When an In atom (with a share of the trapped electrons; neighbours O at 2.06, 2.20 and 2.25 Å; nearest metal Zn at 2.48 Å; 4.01 Å from the defect) at interstitial H (charge -1; as a hydroxyl; nearest metals Zn at 2.2 Å, Zn at 2.4 Å, In at 2.8 Å, Ga at 2.9 Å and Zn at 3.1 Å) in InGaZnO4 in the amorphous phase is calculated with r2SCAN (remark: such values missed their lab check, which had only other elements; a learned potential made the glass; metals trap two of the electrons, and in HSE06 such forms are almost never as stable as charge +1; includes a lasting rearrangement of the glass), the ¹¹⁵In quadrupole coupling C_Q (eQV_zz/h) is -420 MHz and the asymmetry parameter η of the electric field gradient tensor is 0.35.